At the DFT-PBEsol level, O-deficient, Tm-doped monoclinic HfO$_2$ (P21/c), 6.25% of cation sites holding Tm and 1.56% of O sites empty for charge neutrality (0 GPa, Hf$_{30}$Tm$_2$O$_{63}$ quasirandom supercell, single configuration) (remark: not checked against measurements) shows an energy difference from the polar Pca2_1 phase, E − E(Pca2_1) of -52.1 meV per formula unit. At the DFT (r2SCAN) level, the tetragonal polymorph of Hf$_{0.5}$Zr$_{0.5}$O$_2$ (P42/nmc) with 3.12% of its cation sites taken by Sr and 6.25% by Ta (0 GPa, Zr$_{15}$Hf$_{14}$Ta$_2$SrO$_{64}$ quasirandom supercell, single configuration) (remark: the same calculation in r2SCAN+rVV10 missed its lab check; the tetragonal cell is distorted, and is tetragonal only on average) shows an energy difference from the polar Pca2_1 phase, E − E(Pca2_1) of 35.0 meV per formula unit. At the DFT (r2SCAN) level, Sr-doped m-HfO$_2$ (P21/c, 6.25% cation substitution, 3.12% of O sites vacant for charge compensation, dopants filling successive cation planes normal to the polar-phase c axis) (Hf$_{30}$Sr$_2$O$_{62}$ cell at its equilibrium lattice parameters) (remark: not checked against measurements) shows an energy difference from the polar Pca2_1 phase, E − E(Pca2_1) of -47.9 meV per formula unit. According to DFT (LDA), antipolar orthorhombic (Pbca) HfO$_2$ co-doped with 6.25 cat.% Ca and 12.5 cat.% Ta (0 GPa, Hf$_{26}$Ta$_4$Ca$_2$O$_{64}$ quasirandom supercell, single configuration) (remark: not checked against measurements) has an energy difference from the polar Pca2_1 phase, E − E(Pca2_1) of -15.8 meV per formula unit. At the DFT (r2SCAN) level, antipolar orthorhombic (Pbca) Hf$_{0.5}$Zr$_{0.5}$O$_2$ co-doped with 12.5 cat.% Sc and 6.25 cat.% Mo (0 GPa, Hf$_{13}$Zr$_{13}$Sc$_4$Mo$_2$O$_{64}$ quasirandom supercell, single configuration) (remark: not checked against measurements) shows an energy difference from the polar Pca2_1 phase, E − E(Pca2_1) of 0.5 meV per formula unit. At the DFT (LDA) level, (Ca, Mo) co-doped monoclinic ZrO$_2$ (P21/c) with 6.25% Ca and 6.25% Mo on the cation sites (0 GPa, Zr$_{28}$Ca$_2$Mo$_2$O$_{64}$ quasirandom supercell, single configuration) (remark: not checked against measurements) shows an energy difference from the polar Pca2_1 phase, E − E(Pca2_1) of -27.7 meV per formula unit. According to r²SCAN+rVV10, O-deficient, Sc-doped monoclinic Hf$_{0.25}$Zr$_{0.75}$O$_2$ (P21/c), 12.5% of cation sites holding Sc and 3.12% of O sites empty for charge neutrality (0 GPa, Zr$_{21}$Hf$_7$Sc$_4$O$_{62}$ quasirandom supercell, single configuration) (remark: not checked against measurements) has an energy difference from the polar Pca2_1 phase, E − E(Pca2_1) of -32.5 meV per formula unit. At the r²SCAN+rVV10 level, the tetragonal polymorph of ZrO$_2$ (P42/nmc) with 6.25% of its cation sites taken by Ba and 12.5% by Ta (0 GPa, Zr$_{26}$Ta$_4$Ba$_2$O$_{64}$ quasirandom supercell, single configuration) (remark: this method missed its lab check; the tetragonal cell is distorted, and is tetragonal only on average) shows an energy difference from the polar Pca2_1 phase, E − E(Pca2_1) of -15.9 meV per formula unit. According to DFT (r2SCAN), charge-compensated Pr-doped HfO$_2$, space group Pbcn (No. 60), 6.25% cation-site doping, 1.56% of O sites vacant (0 GPa, Hf$_{30}$Pr$_2$O$_{63}$ quasirandom supercell, single configuration) (remark: not checked against measurements) has an energy difference from the polar Pca2_1 phase, E − E(Pca2_1) of 40.4 meV per formula unit. At the DFT (r2SCAN) level, antipolar orthorhombic (Pbca) Hf0.5Zr0.5O2 with Y on 3.12% of the cation sites and P on 3.12% of the cation sites (stress-free, one quasi-random Hf15Zr15YPO64 cell) (remark: not checked against measurements) shows an energy difference from the polar Pca2_1 phase, E − E(Pca2_1) of 3.5 meV per formula unit. At the HSE06 on r²SCAN+rVV10 geometries level, O-deficient, Mg-doped monoclinic Hf$_{0.75}$Zr$_{0.25}$O$_2$ (P21/c), 6.25% of cation sites holding Mg and 3.12% of O sites empty for charge neutrality (0 GPa, Hf$_{23}$Zr$_7$Mg$_2$O$_{62}$ quasirandom supercell, single configuration) (remark: not checked against measurements) shows an energy difference from the polar Pca2_1 phase, E − E(Pca2_1) of -69.1 meV per formula unit. At the HSE06 on r²SCAN+rVV10 geometries level, (Al, W) co-doped monoclinic HfO$_2$ (P21/c) with 12.5% Al and 6.25% W on the cation sites (0 GPa, Hf$_{26}$Al$_4$W$_2$O$_{64}$ quasirandom supercell, single configuration) (remark: not checked against measurements) shows an energy difference from the polar Pca2_1 phase, E − E(Pca2_1) of -84.7 meV per formula unit. According to HSE06 on r²SCAN+rVV10 geometries, antipolar orthorhombic (Pbca) HfO$_2$ co-doped with 3.12 cat.% Sc and 3.12 cat.% V (0 GPa, Hf$_{30}$ScVO$_{64}$ quasirandom supercell, single configuration) (remark: not checked against measurements) has an energy difference from the polar Pca2_1 phase, E − E(Pca2_1) of -1.8 meV per formula unit. According to DFT (LDA), Tb-doped tetragonal (P42/nmc) HfO$_2$ with Tb on 6.25% of cation sites and compensating vacancies on 1.56% of O sites (0 GPa, Hf$_{30}$Tb$_2$O$_{63}$ quasirandom supercell, single configuration) (remark: the same calculation in r2SCAN+rVV10 missed its lab check) has an energy difference from the polar Pca2_1 phase, E − E(Pca2_1) of 25.0 meV per formula unit. According to r²SCAN+rVV10, tetragonal (P42/nmc) Hf0.75Zr0.25O2 with Ge on 6.25% of the cation sites (stress-free, one quasi-random Hf23Zr7Ge2O64 cell) (remark: this method missed its lab check) has an energy difference from the polar Pca2_1 phase, E − E(Pca2_1) of 9.8 meV per formula unit.